DFT results

| Formula | Space group | Case | lab value | Theory | Remark | Result |
|---|---|---|---|---|---|---|
| ordered FeGa0.6Al0.4 | C2/m, No. 12 | - | - | r2SCAN meta-GGA | - | D(E_F) 0.573 states/eV per atom; degree of spin polarisation around E_F -46.04 %; maximum spin magnetic moment on a single atom 2.589 μB |
| PbGa9 | C2 | on the lattice of PbSi9 | - | r2SCAN meta-GGA | - | D(E_F) 0.354 states/eV per atom |
| NbZn2 | Fd-3m | - | - | optB88-vdW | doubtful | D(E_F) 0.368 states/eV per atom |
| TiVSi2 | Cmmm, No. 65 | - | - | LAK | - | D(E_F) 0.579 states/eV per atom |
| TaGaB4 | Pmmm | - | - | GGA-PBEsol | - | D(E_F) 0.217 states/eV per atom |
| NaCl-type LuSe | - | - | - | r2SCAN meta-GGA | - | D(E_F) 0.455 states/eV per atom; Fermi velocity averaged over the Fermi surface 9.131 10⁵ m/s |
| fcc Cu | - | - | shear modulus = 48.3 GPa (293 K, 99.9% purity), Young's modulus = 129.8 GPa (fcc), C11 = 168.4 GPa (cubic, single crystal, 298 K), C12 = 119.9 GPa (single crystal, 298 K) | r2SCAN meta-GGA | - | D(E_F) 0.285 states/eV per atom; Fermi velocity averaged over the Fermi surface 11.55 10⁵ m/s; Voigt–Reuss–Hill shear modulus 57.06 GPa; modulus of elasticity (Hill average) 153.1 GPa; stiffness matrix element C11 198.2 GPa; stiffness matrix element C12 141.9 GPa |
| IrSe2 | P-3m1, No. 164 | -1.2% biaxial strain in the (0001) plane | - | PBE+D3(BJ) | - | D(E_F) 0.621 states/eV per atom; Fermi velocity averaged over the Fermi surface 4.593 10⁵ m/s; energy difference ΔE with respect to the unstrained lattice 3.971 meV/atom; ⟨σ_∥⟩ (tension positive) -2.646 GPa |